DFT results

monoclinic Ag3As2 (P2/m) was studied in r2SCAN+rVV10, where its theoretical VBM–CBM gap equals 0.00 eV.